Simulation summary

tetragonal MgF₂, Br-for-F substitution; HSE06; shortest Br–Mg bond length, q = +1: 2.39 Å; Br dopant offset from the lattice site at q = +1: 0.11 Å